First-principles data

| formula | symmetry | case | functional | calculated band gap [eV] |
|---|---|---|---|---|
| SnAg3La4 (1 0 0) | I4/mmm | 10.8 Å film | DFT (LDA) | 0.0 |